At the r²SCAN level, K2Na3P3O10 (C2/c) shows a specific heat cv at 298 K of 0.797 kJ/(kg K).